{"formula": "non-crystalline In–Ga–Zn oxide with [In]:[Ga]:[Zn] = 1:3:2", "case": "hydroxyl's O at interstitial H (charge +1)", "xc": "r2SCAN with a full core hole", "remark": "such values missed their lab check; a learned potential made the glass", "average shift in the center of gravity of the O K-edge absorption spectrum relative to the same atom without the defect (16 sites) [eV]": 0.87, "change in centroid energy of an atom's O K-edge absorption on introducing the defect, lowest of 16 sites [eV]": 0.59, "O K-edge XAS center-of-mass shift relative to the same atom with no defect (top of the range over 16 sites) [eV]": 1.24, "SD (1σ) of the shift in O K-edge XANES centroid energy over 16 sites [eV]": 0.19}
{"formula": "bare Ru(0001) surface", "case": "ordered monolayer of the thiol C2H6S (R-SH → RS* + ½ H2, R = ethyl), Γ = 5.29 molecules nm⁻², 1/cell", "xc": "BEEF-vdW on rev-vdW-DF2 geometries", "remark": "this kind of calculation missed its lab check; such changes were mostly too negative", "WF shift vs. uncoated substrate [eV]": -2.24}
{"formula": "non-crystalline In–Ga–Zn oxide with [In]:[Ga]:[Zn] = 3:1:1", "case": "O atom (of a hydroxyl; neighbours In at 2.25 Å (which has 6 O), In at 2.37 Å (6 O); H at 0.968 Å; 0.97 Å from the defect) at interstitial H (charge -1; as a hydroxyl; nearest metals In at 2.7 Å, In at 2.7 Å, In at 3.0 Å, In at 3.3 Å and In at 3.5 Å)", "xc": "LAK ΔSCF on r2SCAN geometries", "remark": "a learned potential made the glass; it may ionize in a larger cell; metals trap two of the electrons, and in HSE06 such forms are almost never as stable as charge +1; without the cell's charged background, about 0.2 eV higher per unit of positive charge", "O 1s core-level shift (CLS) from the mean O binding energy in the pristine film [eV]": 1.00}
{"formula": "Si(100)-(2×1), with one Cl on each dimer atom", "case": "etch step (*Si)2SiCl2 + HF(g) → (*Si)SiCl2F + *SiH (HF breaking the Si-Si back bond; once the site has reacted with 1 Cl2), 1.18 nm² cell", "xc": "RPBE//r2SCAN+rVV10", "remark": "r2SCAN+rVV10 missed its lab check on barriers; includes the strain of a crowded layer", "E(TS) − E(adsorbed reactants) [eV]": 1.44, "transition state energy ETS referenced to the free reactants [eV]": 1.50, "reverse barrier height [eV]": 2.80, "overall energy barrier (largest rise from any state to a later one) [eV]": 1.50}
{"formula": "β-Si3N4(0001) with mixed NH2 (6.0 per nm²) and NH (6.0 per nm²) termination", "case": "reaction N-Hf(NEtMe)3* + NH3 + NH3 → N-Hf(NH2)(NEtMe)2* + HNEtMe + NH3 (co-reactant's ligand exchange; following N-H* + Hf(NEtMe)4 → N-Hf(NEtMe)3* + HNEtMe; the grafted Hf is bonded to one NH and one NH2 of the surface), periodic surface cell, 1.50 nm²", "xc": "r2SCAN+rVV10", "Bader charge of the reacting Hf atom at the transition state [e]": 2.48}
{"formula": "an isolated pair of neutral He and Na atoms", "case": "lowest electronic state found, the interaction energy over the bare nuclei's repulsion", "xc": "scalar-relativistic r2SCAN", "remark": "not checked against measurements", "φ(r = 1.2 Å)": 0.0166, "φ(r = 1.3 Å)": 0.0119, "φ(r = 1.4 Å)": 0.00857, "φ(r = 1.5 Å)": 0.00629, "φ(r = 1.6 Å)": 0.00474, "φ(r = 1.8 Å)": 0.00294}
{"formula": "Ni/o-Hf0.5Zr0.5O2/Ni stack in short circuit ((001)-oriented Pca2_1 film, (110)-oriented metal)", "case": "8 cation layers, ordered alloy, fcc Ni strained to match the film, abrupt interfaces, single domain, polarization referenced to cubic fluorite, layers numbered along the polarization direction", "xc": "r2SCAN+rVV10", "remark": "not checked against measurements", "polar cation–anion off-centring along the film normal in cation layer 2 [Å]": 0.33, "polar cation–anion off-centring along the film normal in cation layer 3 [Å]": 0.33, "polar cation–anion off-centring along the film normal in cation layer 4 [Å]": 0.33, "polar cation–anion off-centring along the film normal in cation layer 5 [Å]": 0.34, "polar cation–anion off-centring along the film normal in cation layer 6 [Å]": 0.35, "polar cation–anion off-centring along the film normal in cation layer 7 [Å]": 0.36}
{"formula": "HF-promoted cleavage of the Si–F bond by H2O in aqueous Si(OSiH3)3–F (a model cluster for fluorinated SiO2)", "case": "associative pathway, 3 additional explicit waters, etchant concentration 1 mol/L", "xc": "ωB97M-V/C-PCM//B3LYP-D4", "remark": "this method missed its lab check; the change with temperature is unreliable", "base-10 logarithm of the per-bond Eyring rate in s⁻¹ at 80 °C and an etchant concentration of 1 mol L⁻¹": -3.0}
{"formula": "F-covered GaN(0001) (3 F per 4 topmost Ga)", "case": "surface Ga atom (bonded to 3 N and F; 1.8 Å below the surface's top heavy atom; one of 6 alike)", "xc": "r2SCAN ΔSCF on r2SCAN+rVV10 geometries", "remark": "its lab check passed, but had no case like this; the slab has an unscreened polarization field", "final-state relaxation term in BE(Ga 2p3/2) − BE(substrate Ga 2p3/2) [eV]": 0.44}
{"formula": "indium gallium zinc oxide", "sg": "P2/m", "case": "substitutional Ti impurity at the Ga site (Ti_Ga), cation-ordered supercell, global-minimum configuration found per charge state", "xc": "HSE", "remark": "not checked against measurements", "lowest principal value of the force dipole tensor at defect charge q = +1, Fermi level at the top of the valence band (positive when it dilates the crystal) [eV]": 0.6, "intermediate principal value of the elastic dipole tensor (positive = expansive) for charge state +1, Fermi level at the VBM [eV]": 1.6, "elastic dipole tensor, max. principal value (q = +1, EF at VBM, > 0 for expansion) [eV]": 7.5}
{"formula": "aqueous cleavage of the Sn-O bond of Sn(CH3)(OH)2-OSn(OH)2CH3 (a cluster model of a tin-oxo resist) by HF2⁻", "case": "3 added explicit waters, c(etchant) = 1 mol/L, via initial addition of the new group to the metal", "xc": "r2SCAN-D4/SMD//B3LYP-D4", "remark": "this method missed its lab check; includes the metal's uptake of water; the metal may hold too few waters; forms with a further bridge, which can be much lower, were left out", "Gibbs free energy change at 25 °C on going from the separated reactants to transition state 4 (breaking of the Sn-O bond) [kJ/mol]": -27.3, "G(product complex) − G(separated reactants) at 25 °C [kJ/mol]": -50.5}
{"formula": "surface reaction CHNH2_ads → NH2_ads + CH_ads on NbSi2(10-12), Si termination", "xc": "RPBE//rev-vdW-DF2", "remark": "the surface itself rearranges", "barrier height from the adsorbed reactant to the transition state [eV]": 0.89}
{"formula": "clean Mo(110) surface", "case": "reaction Mo(MeCp)(CO)2(NO) → Mo(MeCp)(CO)2* + NO* (Mo(MeCp)(CO)2(NO) = dicarbonyl(methylcyclopentadienyl)(nitrosyl)molybdenum), simulation cell cross-section 1.12 nm²", "xc": "optB88-vdW//r2SCAN+rVV10", "remark": "r2SCAN+rVV10 missed its lab check on barriers; the adsorbed molecule has a nearly broken bond", "ETS − EIS, with the adsorbed state as initial state (IS) [eV]": 1.61}
{"formula": "clean (-111) surface of monoclinic HfO2", "case": "ordered monolayer of the thiol C7H8S (R-SH → RS* + H*, R = benzyl, H* on a surface anion), Γ = 2.29 molecules nm⁻², 1/cell", "xc": "optB88-vdW on rev-vdW-DF2 geometries", "remark": "this kind of calculation missed its lab check; such changes were mostly too negative", "coating-induced vacuum level shift without band bending [eV]": -0.58}
{"formula": "amorphous SiO2 with 4.1 Si-CH3 per nm²", "case": "C atom (in a molecule with no bond to the surface; bonded to 3 H and C; one of 2 alike) of intact adsorbed Hf(MeCp)2Me(OMe), coverage 0.69 per nm²", "xc": "HSE06 ΔSCF on r2SCAN+rVV10 geometries", "remark": "its lab check passed, but had no case like this; one small patch, and a learned potential made the glass", "C 1s binding energy (referenced to the vacuum level of the adsorbate-free surface, calibrated to one measured line) [eV]": 289.63}
{"formula": "gas-phase reaction Ru(PF3)4 → Ru(PF3)3 + PF3", "xc": "r2SCAN-D4//PBE0-D3(BJ)", "remark": "this method missed its lab check; a ground state's spin is unsure", "DH_298 (bond dissociation enthalpy) [kJ/mol]": 188.2}